Sb(01-12)/WS2 monolayer contact
functional: r2SCAN+rVV10 with HSE06 band edges
remark: this method failed a lab check: a barrier's change between two contacts, against spectra
electron barrier: 0.467 eV
hole barrier: 1.60 eV

baddeleyite-structured ZrO2(111) covered by Ni(111)
functional: r2SCAN+rVV10 with HSE06 band edges
electron barrier: 1.53 eV
measured: Ni on ZrO2: Schottky barrier for electrons 3.2 eV (ALD film on (100) Si, internal photoemission)

P4/nmm TaMoN(001) contact on Pnma SnSe(100)
functional: r2SCAN+rVV10 with HSE06 band edges
remark: this method failed a lab check: a barrier's change between two metals on one substrate
electron barrier: -0.231 eV
hole barrier: 1.21 eV

P-3m1 HfSe2(0001) with an Im-3m Na(111) overlayer
functional: r2SCAN+rVV10
shortest distance across: 2.90 Å
interface dipole: -2.39 eV